[HSE06] HfTi4W (space group Cmmm, #65): theoretical band gap = 0.00 eV
[r2SCAN+D3(BJ)] In6PAs5 (space group R3), Sn substituting for As (site 2 of 3), 1 in 20 (remark: doubtful): substitution energy = 1.74 eV